{"compound": "LaMgSi", "space_group": "I4/mmm", "method": "r2SCAN", "unscreened free-electron (Drude) plasma energy [eV]": 2.00, "minimum Drude plasma frequency over polarization directions [eV]": 1.77, "lowest volume plasmon energy E_p [eV]": 13.10, "solar absorptance α_s (opaque) [%]": 52, "visible light transmittance of a 10 nm film [%]": 26, "spectral width of the hyperbolic regime [eV]": 0.00}
{"compound": "NaCdInCl6", "space_group": "P-31c", "method": "r²SCAN+rVV10", "energy above the convex hull [meV/atom]": 0.0, "cohesive energy (E_coh) [eV/atom]": 3.05, "density ρ [g/cm3]": 3.41}
{"compound": "Na4ThS4", "space_group": "C2/m", "method": "HSE06", "calculated smallest direct band-gap energy E_g,dir [eV]": 3.48, "calculated band gap including spin-orbit coupling [eV]": 3.47, "calculated E_g^dir (with SOC) [eV]": 3.47}
{"compound": "TlOsBr6", "space_group": "C2/c", "method": "r²SCAN+rVV10", "electron m* at 4° relative to the c axis [m₀]": 1.9, "b-axis electron effective mass [m₀]": 3.0, "m_e* at 4° from the (100) plane normal [m₀]": 17}